DFT results

Task: estimate the DFT-r2SCAN result for zinc oxide (ZnO) (+2.4% biaxial strain in the (10-10) plane).
Answer: electron effective mass 0.18 m0
In the lab, unstrained ZnO (P63mc) shows an electron mass of 0.28 m_e (density-of-states).

Q: What does DFT-PBEsol give for strontium lead tin oxide (SrPbSn2O6) (I-42m, no. 121) (+3% biaxial strain in the (100) plane)?
A: The electron effective mass is 0.45 m0.

Task: estimate the DFT-PBEsol result for ZnIn3AsTe4 (P1, no. 1).
Answer: electron effective mass 0.06 m0

Q: What does DFT-r2SCAN give for AgCuAl2S4 (I-42m) (at 10 GPa) (remark: doubtful)?
A: The electron effective mass is 0.49 m0.